PET-MAD-S 1.6 (machine-learned potential) run on Cs2Rb2OAt2 (space group No. 139), (100)-oriented surface, 5.7 Å thick film finished: surface energy = 0.2 J m-2
EAM (force field) run on TiAg2 (space group P6/mmm), (10-11) surface, 8.9 Å film (remark: doubtful: the reference from which the result counts may be unsound) finished: surface energy = 1.0 J m-2
MACE-MPA-0 (machine-learned potential) run on FeRh2Al8 (space group No. 71), (001)-oriented surface, 5.3 Å thick film (remark: not the ground state) finished: surface energy = 1.5 J m-2
SevenNet-0 (machine-learned potential) run on WMn2Al (space group No. 225), (110)-oriented surface, 6.2 Å thick film finished: surface energy = 2.6 J m-2
optB88-vdW run on Sc2Pt2Ga3Al (space group No. 8), (010)-oriented surface, 10.5 Å thick film (remark: doubtful: it includes the strain energy of another functional's geometry) finished: surface energy = 1.6 J m-2
MS-B86bl run on HfMoN (space group No. 129), (100)-oriented surface, 9.5 Å thick film (remark: doubtful: it includes the strain energy of another functional's geometry) finished: surface energy = 3.1 J m-2
r²SCAN+D3(BJ) run on CuSn2As3 (space group No. 9), (010)-oriented surface, 12.4 Å thick film finished: surface energy = 0.8 J m-2
PBEsol run on NaLuSe2 (space group No. 166), (11-20)-oriented surface, 8.0 Å thick film finished: surface energy = 0.7 J m-2
r2SCAN run on AlTiSiN (space group No. 186), (11-20)-oriented surface, 4.2 Å thick film (remark: doubtful: the cells may differ in a second way, such as a distortion that only some of them made, so their differences needn't come from the stated change) finished: surface energy = 0.9 J m-2
PBEsol+D3(BJ) run on Ba2AuN (space group R3m), (11-20) surface, 4.0 Å film (remark: doubtful: it includes the strain energy of another functional's geometry) finished: surface energy = 0.7 J m-2
PBEsol run on FeCoGaSi (space group No. 216), (110)-oriented surface, 5.9 Å thick film finished: surface energy = 1.8 J m-2
r2SCAN run on Sc6Te3SeS2 (space group No. 12), (010)-oriented surface, 11.6 Å thick film finished: surface energy = 1.0 J m-2
WC run on Sr2Pt4Si3 (space group No. 119), (100)-oriented surface, 4.1 Å thick film (remark: doubtful: it includes the strain energy of another functional's geometry) finished: surface energy = 1.3 J m-2
PBEsol run on Mg2CuAl (space group No. 99), (110)-oriented surface, 4.2 Å thick film finished: surface energy = 1.0 J m-2
vdW-DF2 run on ZrTi6Sb6 (space group No. 191), (10-11)-oriented surface, 8.6 Å thick film (remark: doubtful: it includes the strain energy of another functional's geometry) finished: surface energy = 0.7 J m-2
HSE12s run on CdSnGe2O6 (space group No. 15), (001)-oriented surface, 10.5 Å thick film (remark: doubtful: it includes the strain energy of another functional's geometry) finished: surface energy = 0.5 J m-2
N12 run on Fr4OCl2 (space group No. 139), (100)-oriented surface, 14.5 Å thick film (remark: doubtful: it includes the strain energy of another functional's geometry) finished: surface energy = 0.0 J m-2
LDA run on TiNi2Al5 (space group No. 139), (100)-oriented surface, 7.8 Å thick film (remark: doubtful: it includes the strain energy of another functional's geometry) finished: surface energy = 2.1 J m-2
SevenNet-0 (machine-learned potential) run on TiNiSi (space group No. 189), (10-10)-oriented surface, 15.7 Å thick film finished: surface energy = 2.3 J m-2
MACE-MPA-0 (machine-learned potential) run on UCuGa (space group No. 194), (11-20)-oriented surface, 9.1 Å thick film finished: surface energy = 1.4 J m-2
r2SCAN run on Cd3Zn2S2Se3 (space group No. 160), (11-20)-oriented surface, 8.2 Å thick film finished: surface energy = 0.3 J m-2
PET-OMAD-S (machine-learned potential) run on Sr2PdCuAs4 (space group No. 38), (110)-oriented surface, 7.9 Å thick film finished: surface energy = 0.7 J m-2
SevenNet-0 (machine-learned potential) run on Li2PbGeS3Se (space group No. 8), (010)-oriented surface, 18.4 Å thick film finished: surface energy = 0.3 J m-2
r²SCAN+SOC run on BaPt2Al2 (space group No. 129), (100)-oriented surface, 8.9 Å thick film finished: surface energy = 0.9 J m-2